* Ru(0001) slab with H adatoms in threefold fcc sites at full monolayer coverage, surface Ru atom (bonded to 2 H and 9 Ru, and to O of the adsorbate; level with the adsorbate-free surface's top heavy atom; one of 3 alike) beside reacted O2 (turned into HO2 (with H from the slab, on Ru)), areal coverage of 0.99 per square nanometer: r2SCAN+rVV10 (remark: other products may be lower) shortest bond length Ru-H 1.88 Å, longest bond length Ru-H 1.92 Å, shortest bond length Ru-Ru 2.58 Å, longest bond length Ru-Ru 2.77 Å, bond length Ru-O (to the adsorbate) 2.13 Å